[RPBE on rescaled r2SCAN geometries] RuAl (#221), freestanding [100]-oriented nanowire, 0.58 nm in diameter,, 6-atom Al₃Ru₃ repeat unit, axial transport at 300 K (remark: not checked against measurements): ballistic conductance at -0.2 eV relative to the Fermi level = 6.31 G₀, ballistic conductance at -0.1 eV relative to the Fermi level = 5.34 G₀, ballistic conductance at +0.1 eV relative to the Fermi level = 5.47 G₀, ballistic conductance at +0.2 eV relative to the Fermi level = 4.70 G₀
[DD-r2SCAN] beta-Si₃N₄, Os_Si, net spin moment: 0 μB for charge -2, 1 μB for charge -3 (remark: one charge is never the lowest (negative U); the spin is unsure; from an extrapolated curve; such barriers missed their lab check, and real ones can be far lower): classical electron capture barrier at charge -2 from the configuration coordinate diagram = 0.96 eV
[B2GP-PLYP-D3(BJ)//ωB97X-D3(BJ)] the gas-phase dissociative ionization e⁻ + TaHCl4 → TaHCl3 + Cl⁺ + 2 e⁻ (remark: not checked against measurements): thermochemical threshold at 0 K = 16.94 eV
[LAK on r2SCAN geometries] amorphous In-Ga-Zn-O (In:Ga:Zn = 1:2:1), In atom (neighbours O at 2.10, 2.10, 2.11, 2.13 and 2.20 Å; nearest metal Ga at 2.98 Å; 5.59 Å from the defect) at an O vacancy holding one H (charge 0; as H on metal; the missing O was bonded to 1 In, 1 Ga and 1 Zn; nearest metals Ga at 1.8 Å, In at 2.1 Å, Zn at 2.5 Å, Ga at 2.9 Å and Zn at 3.1 Å) (remark: not checked against measurements; a learned potential made the glass; it may ionize in a larger cell; the isotropic part lacks core polarization; this form is never the stable one in HSE06): isotropic part of the ¹¹⁵In hyperfine tensor = 176 MHz, principal value of A(¹¹⁵In) with the smallest magnitude = 171 MHz, principal value of A(¹¹⁵In) with the second-largest magnitude = 171 MHz, principal value of A(¹¹⁵In) with the largest magnitude = 187 MHz
[scalar-relativistic CCSD(T)] neon–rubidium neutral-atom pair in isolation, lowest state identified, atoms colliding head-on, vs. initial relative kinetic energy (remark: not checked against measurements): distance of closest approach at 1 eV = 2.155 Å, distance of closest approach at 3 eV = 1.867 Å, distance of closest approach at 10 eV = 1.546 Å, distance of closest approach at 30 eV = 1.230 Å, distance of closest approach at 100 eV = 0.906 Å, distance of closest approach at 300 eV = 0.681 Å
[optB88-vdW//r2SCAN+rVV10] clean (0001) facet of Ru, reaction Ru(tmm)(CO)3 → Ru(tmm)(CO)2* + CO* (Ru(tmm)(CO)3 = tricarbonyl(trimethylenemethane)ruthenium) at a full inhibitor layer of pyridine (bound by pyridine → pyridine*; 2.5 per nm²), less one molecule per cell,, simulation cell cross-section 1.57 nm² (remark: not checked against measurements): ΔE_TS (vs. separated reactants) = -3.00 eV, transition-state destabilization by the inhibitor (positive if raised), inhibited minus uninhibited surface at their respective best sites = 0.15 eV, E(adsorbed products) − E(separated reactants) = -3.03 eV
[r2SCAN+rVV10] N in place of O at the 180° domain wall on (010) in polar orthorhombic (Pca21) Hf0.5Zr0.5O2, with the tetragonal pattern reversed and the polar layers in register, which is locally Pbca, cations ordered in planes that alternate along c, charge -1, defect at (0.25, 0.25, 0.25) of the non-polar parent's cell, 4-fold O site, one defect per 53 Å² of wall, wall moving with oxygen crossing the cation plane (remark: not checked against measurements; uncorrected for its images' field, which can attract the wall): domain-wall step barrier through the defect, easier direction = 0.758 eV, E_a for the wall step through the defect, harder direction = 0.765 eV, E_a for domain-wall motion past the defect (overall, easy direction) = 0.836 eV, overall energy barrier for the domain wall to pass the defect, harder direction = 0.844 eV
[CCSD(T)//PBE0-D3(BJ)] the gas-phase reaction Ta(CH3O)5 → TaH(CH3O)4 + HCHO (remark: not checked against measurements): enthalpy change for the reaction at 298 K = 217.4 kJ mol⁻¹
[optB88-vdW//PBE0-D3(BJ)] gas-phase reaction Rh(cod)Cp → RhCp + cod, cod: 1,5-cyclooctadiene (remark: not checked against measurements): enthalpy change for the reaction at 298 K = 372.5 kJ mol⁻¹
[RPBE on r2SCAN+rVV10 geometries] a shorted capacitor of tetragonal (P4mm) KNbO3 (001) between TiC(001) electrodes, 16 cation planes thick, ending in NbO2 below and KO above, rock-salt TiC strained to fit the film, abrupt single-domain model, polarized away from the top interface (remark: not checked against measurements; the electrode is strained by up to 8.1%; sensitive to the k-mesh; carriers spilled into the film in r2SCAN+rVV10, so barriers and fields reflect a pinned band edge, not the interface): out-of-plane internal field E_int in the film (positive if parallel to the polarization) = -2.0 MV/cm
[PBEsol + Landauer transport] structure consisting of two bcc Mo(110) leads separated by 4 monolayers of bcc Ta(110), ordered bottom → top, strained ≤3.1%, close-packed directions in parallel (remark: the same calculation in r2SCAN missed its lab check on sharp joins of pure metals; an idealized interface): resistance-area product = 0.738 fΩ m², mean reflection coefficient for electrons = 46.5 %, G/A (Landauer) = 0.6296 ×10¹⁵ S/m²
[r2SCAN+rVV10] porous organosilicate glass (SiCOH) with two methyl groups to three Si (modelled as Si27C18O45H54), reaction Si-CH3 + HF → Si-F + CH4 of one molecule with one Si-CH3 bond, at one 1.84 Å bond picked for a low transition state, with the attacked Si bonded to O at 1.62, O at 1.62, O at 1.63 and C at 1.84 Å, and the leaving C to H at 1.09, H at 1.09, H at 1.10 and Si at 1.84 Å at angles of 110°, 111° and 111° to the bond, in the product (remark: the glass is a bond-switching model): partial charge of the attacked silicon from Bader analysis = 3.28 e, partial charge (Bader) on the molecule's F = -0.85 e
[ωB97M-V//ωB97X-D3(BJ)] gaseous Sn(NHMe)(NEtMe), name: (ethylmethylamido)(methylamido)tin: Sn 5p AO contribution to the excess-electron MO (optimized anion) = 87 %, N 2p AO contribution to the excess-electron MO (optimized anion) = 7 %, root-mean-square radius of the excess electron's orbital at the optimized anion geometry = 2.4 Å
[HSE06] cubic BAs (F-43m), P on B's site, charge +1, 1 unpaired electron (remark: rough, as its electronic state depends on the k-points): on-site spring constant k_min of phosphorus in the most compliant direction = 14.9 eV/Å², on-site force constant of P along the intermediate principal axis = 14.9 eV/Å², maximum principal value of the onsite force-constant tensor Φ_ii of the phosphorus atom = 16.4 eV/Å²
[CCSD(T)//ωB97X-D3(BJ)] gaseous NbI2, name: niobium diiodide (remark: not checked against measurements): IP_vert = 8.06 eV, adiabatic ionization energy = 7.66 eV, adiabatic electron affinity EA_ad = 1.94 eV
[HSE06] θ-Al₂O₃, V_Al, charge +2, spin 3/2, on the Al site with 4 O at a mean 1.77 Å, about C1 symmetry, nucleus: O with 3 Al at 1.76 to 1.84 Å, 7.68 Å from the atom with the most spin (remark: a lower, rearranged state exists; the state is in doubt; the ground state is unsure): integrated p spin density inside the atomic PAW sphere = 0.023 electrons
[r2SCAN ΔSCF on r2SCAN+rVV10 geometries] OH-terminated m-ZrO₂(-111) (4.5 bridging OH nm⁻²), surface Zr atom (bonded to 6 O, and to N of the adsorbate; 1.5 Å below the adsorbate-free surface's top heavy atom; one of 2 alike) beside the adsorbed product of the step O-H* + Zr(NEtMe)4 → O-Zr(NEtMe)3* + HNEtMe, adsorbate coverage of 0.75 per nm² (remark: its lab check passed, but had no case like this; the product may have lower forms; less sure for a transition metal in a compound): Zr 3d5/2 core-level shift with respect to the substrate line = -0.04 eV, initial-state Zr 3d5/2 chemical shift referenced to the substrate signal = 0.00 eV, Zr 3d5/2 final-state shift vs. the substrate line = -0.04 eV
[PBE0-D3(BJ)//ωB97X-D3(BJ)] the gas-phase dissociation SiF2ClBr → SiF2Br + Cl (remark: not checked against measurements): BDE at 0 K = 4.74 eV
[r2SCAN with semicore states] amorphous In-Ga-Zn-O (In:Ga:Zn = 4:1:1), O atom (bonded to 2 In, 1 Ga and 1 Zn at 2.06 to 2.18 Å), quenched sample no. 4, free of defects (remark: such values missed their lab check; a learned potential made the glass): ¹⁷O NMR quadrupolar coupling parameter C_Q = -1.10 MHz
[r2SCAN-D4//ωB97X-D3(BJ)] the gas-phase dissociative electron attachment e⁻ + MoO2Cl2(OMe2) → MoO2Cl2⁻ + Me2O (remark: not checked against measurements): thermochemical threshold at 0 K = -1.97 eV
[LDA] Gd-doped polar orthorhombic HfO₂ (Pca2₁) with Gd on 6.25% of cation sites and charge-compensating vacancies on 1.56% of O sites, (001) film, in-plane biaxial strain 0%, a single quasi-random Hf₃₀Gd₂O₆₃ configuration (remark: not checked against measurements): orientationally averaged static dielectric constant, clamped cell = 21.4, through-thickness static dielectric constant at fixed strain = 22.0, ε_∞ (mean) = 5.11, long-axis (a) static dielectric constant, strain-clamped = 19.0, static dielectric constant along b at fixed strain = 23.1, static dielectric constant along the polar c axis at fixed strain = 22.0
[RPBE//rev-vdW-DF2] N₂H₄ adsorbed on the Mo(110) surface precovered with 2.7 × 10^14 CH₂CHCH₂/cm², cell cross-section 1.12 nm^2 (remark: the same calculation in rev-vdW-DF2 missed its lab check on clean surfaces): E_ads (negative if bound) = -0.18 eV, change in E_ads with respect to the pristine surface (positive = less strongly bound) = 0.73 eV
[dielectric-dependent range-separated hybrid r2SCAN] vacancy of W in free-standing monolayer WSe2 (2H) under 2% biaxial compression (remark: such values missed their lab check): transition level ε(+/0) measured from the VBM = 0.38 eV, transition level ε(+/0) measured down from the CBM = 2.28 eV, ε(+1/0) vs. vacuum = -5.32 eV, transition level ε(0/−) measured from the VBM = 1.42 eV, transition level ε(0/−) measured down from the CBM = 1.24 eV, ε(0/-1) vs. vacuum = -4.28 eV
[r2SCAN] GaN, Crᵢ (remark: a lower state may be missing): unpaired electron count at charge +3 = 3, unpaired electron count at charge +2 = 4, unpaired electron count at charge +1 = 5, unpaired electron count at charge 0 = 4, m_loc(Cr), q = +3, PAW-sphere projection = 2.48 Bohr magnetons, m_loc(Cr), q = +2, PAW-sphere projection = 3.09 Bohr magnetons
[transition-state theory on r2SCAN+rVV10] amorphous HfO2 with 6.7 OH per nm², reaction O-H* + HfI4 → O-HfI3* + HI at a full inhibitor layer of aniline (bound by aniline + OH* → C6H6N* + H2O; 4.2 per nm²), less one molecule per cell,, 1.19 nm² cell, gas at 10 Pa (remark: not checked against measurements; one patch of a glass that a learned potential made; with estimated vibrations): log10 of the frequency factor for reaction of the adsorbed molecule in s⁻¹ at 250 °C = 12.2, log10 of the first-order rate constant for reaction of the adsorbed species, in s⁻¹, at 250 °C = 3.8
[optB86b-vdW on r2SCAN geometries] Al3Sc (Pm-3m), Mn migration by the vacancy mechanism, on Al's site, paired with a vacancy of Al, rich limits set by the pure elements or spontaneous vacancies, ignoring other compounds (remark: the same calculation in r2SCAN missed its lab check; diffusion in real samples may be far faster): Q with thermal equilibrium vacancies (Al-rich limit) = 2.78 eV, Q with thermal equilibrium vacancies (Sc-rich limit) = 2.14 eV
[r2SCAN-D4//ωB97X-D3(BJ)] gas-phase dissociative electron attachment e⁻ + Ru(CO)3(tBu-dad) → Ru(CO)3⁻ + tBu-dad, tBu-dad: 1,4-di-tert-butyl-1,4-diazabutadiene (remark: not checked against measurements): thermochemical threshold at 0 K = 0.96 eV
[HSE06] CuAu-I GaAlAs₂, Zr_Ga, chemically ordered alloy (remark: this method missed its lab check): upper limit of the stable charge-state range = 1 e, lowest stable defect charge state = 0.00 e
[CCSD(T)//ωB97X-D3(BJ)] the gas-phase dissociative ionization e⁻ + SbO2F → SbO2⁺ + F + 2 e⁻ (remark: not checked against measurements; a ground state's spin is unsure): thermochemical threshold at 0 K = 14.14 eV
[a collision-limit estimate on r2SCAN-D4//PBE0-D3(BJ) with Lindemann falloff] gas-phase reaction AlH2(acac) → AlH(acac) + H, acac: acetylacetonate (remark: not checked against measurements): upper-limit log10 k (k in s⁻¹) at 300 °C with 100 Pa of N₂ as bath gas = -13.9
[rev-vdW-DF2//PBE0-D3(BJ)] the gas-phase reaction Al(N(CH3)2)2(acac) → Al(N(CH3)2)2(CH3) + CH3C(O)CHCO, acac: acetylacetonate (remark: not checked against measurements): enthalpy change for the reaction at 298 K = 315.7 kJ mol⁻¹
[rev-vdW-DF2] one Au adatom on unsupported puckered single-layer SnS (remark: not checked against measurements): binding energy of the free neutral atom to the sheet (positive if bound) = 1.60 eV